Crystal & System & Theory & Remark & Thermodynamic threshold energy at 0 K [eV] \\
\hline
polar dissociation of an isolated SnOF2 molecule to SnF2⁺ and O⁻ by electron impact & - & ωB97M-V//ωB97X-D3(BJ) & not checked against measurements; unsure, as CCSD(T) disagrees & 11.39 \\
gas-phase dissociative ionization e⁻ + BMe2Cl → BMeCl⁺ + CH3 + 2 e⁻ & - & ωB97M-V//ωB97X-D3(BJ) & not checked against measurements & 11.08 \\
gas-phase dissociative ionization e⁻ + RhCp(thf) → Rh(thf)⁺ + Cp + 2 e⁻ & thf: tetrahydrofuran & ωB97M-V//ωB97X-D3(BJ) & not checked against measurements & 9.16 \\
gas-phase dissociative electron attachment e⁻ + Zr(NMe2)(OH)2 → Zr(OH)2 + NMe2⁻ & - & CCSD(T)//ωB97X-D3(BJ) & not checked against measurements; a ground state's spin is unsure & 3.66 \\